crystal, space group, system, method, remark, result
W2MoN3, "Amm2, #38", "+3% biaxial strain in (010), no Poisson relaxation", MACE-MPA-0 (machine-learned potential), -, strain energy per atom 53.06 meV/atom; average in-plane stress (σxx + σyy)/2 (tensile > 0) 26.12 GPa
CoPd, "Cmmm, #65", "ε_[001] = -2%, uniaxial", MACE-MPA-0 (machine-learned potential), -, strain energy per atom 1.795 meV/atom; σ_uniaxial (tensile > 0) -2.147 GPa
CsTlAs2F12, "P-1, #2", "-3.6% biaxial strain in (001), no Poisson relaxation", DFT-PBEsol, -, strain energy per atom 5.271 meV/atom; average in-plane stress (σxx + σyy)/2 (tensile > 0) -1.640 GPa
ordered Ge0.5Si0.5C, "R3m, #160", "+1% biaxial strain in (11-20), no Poisson relaxation", optB88-vdW, -, strain energy per atom 3.430 meV/atom; average in-plane stress (σxx + σyy)/2 (tensile > 0) 4.756 GPa
ordered Ba0.5Sr0.5TiO3, "I4mm, #107", biaxially strained by +2.4% in the (001) plane, rigid-ion Morse (force field), doubtful, strain energy per atom 9.592 meV/atom; average in-plane stress (σxx + σyy)/2 (tensile > 0) 4.949 GPa
InGaAlN3, "Cm, #8", "+3% biaxial strain in (001), no Poisson relaxation", PET-OMat-S+D3(BJ) (machine-learned potential), -, strain energy per atom 24.51 meV/atom; average in-plane stress (σxx + σyy)/2 (tensile > 0) 9.889 GPa
Hg3Zn3S5Se, "P3m1, #156", biaxially strained by +1% in the (0001) plane, MACE-MPA-0+D3(BJ) (machine-learned potential), -, strain energy per atom 1.365 meV/atom; average in-plane stress (σxx + σyy)/2 (tensile > 0) 0.932 GPa
Y2CoAgBi2, "R3m, #160", biaxially strained by +2% in the (0001) plane, MACE-MPA-0 (machine-learned potential), -, strain energy per atom 5.914 meV/atom; average in-plane stress (σxx + σyy)/2 (tensile > 0) 1.814 GPa